Computed values

Compound & Symmetry & Case & Functional & Remark & Result \\
\hline
orthorhombic MgTi$_{4}$N$_{5}$ & Immm & - & BEEF-vdW & - & DOS within ~0.2 eV of E$_{F}$ 0.334 states/eV per atom \\
cubic CaTcF$_{6}$ & Fm-3m & neutral vacancy on the Tc sublattice, supercell of 32 atoms & DFT-r2SCAN & - & average displacement of first-nearest-neighbor atoms away from the defect site 0.203 Å; maximum atomic displacement in the host lattice 0.203 Å \\
stannite Cu2HgSiTe4 & I-42m & Ag substituting for Hg, 1 in 5 & DFT (LDA) & doubtful: it includes the strain energy of another functional's geometry & ΔE$_{sub}$ 0.4 eV \\
Al3B3As4Sb2 & P3m1 & P substituting for As (site 2 of 4), 1 in 12 & DFT-PBEsol & - & calculated HOMO-LUMO gap 0.000 eV \\
Hf2GaBi3 & P-4m2 & neutral O interstitial, 24-atom cell & BLYP & - & DOS within ~0.4 eV of E$_{F}$ 0.462 states/eV per atom \\
rhombohedral V$_{6}$Mo (11-20) surface & R-3 & slab thickness = 16.7 Å & r²SCAN+SOC & - & DOS within ~0.2 eV of E$_{F}$ 1.408 states/eV per atom \\
orthorhombic MgPb$_{2}$SSe$_{2}$ & Imm2 & - & DFT-r2SCAN & - & lattice constant a 4.091 Å; length of lattice vector b 5.957 Å; lattice constant c 12.61 Å; volumetric mass density 6.794 g/cm³; mean nearest-neighbour (NN) spacing 2.834 Å; separation of the closest pair of atoms 2.651 Å \\
tetragonal Au1 Ba2 F2 Te2 & P-4m2 & - & DFT-r2SCAN & - & lattice constant a 4.629 Å; lattice constant c 8.732 Å \\
monoclinic In$_{3}$Ga$_{6}$As$_{8}$Te & Cm & middle dopant pair & DFT-PBEsol & - & calculated HOMO-LUMO gap 0.000 eV \\
PtCu5Zn6 & Immm & (001) surface, 5.7 Å film & DFT-PBEsol & - & mean nearest-neighbour (NN) spacing 2.535 Å; extent of the slab's atomic coordinates along the surface normal 3.980 Å; separation of the closest pair of atoms 2.483 Å \\
monoclinic strontium metatantalate (010) surface & C2/m & slab thickness = 3.9 Å & MACE-MPA-0+D3(BJ) (machine-learned potential) & - & γ$_{surf}$ 0.9 J/m^2 \\
cubic tungsten dinitride & Fd-3m & - & DFT-HSE06 & - & calculated largest gap near E$_{F}$ 1.313 eV; calculated HOMO-LUMO gap 1.313 eV \\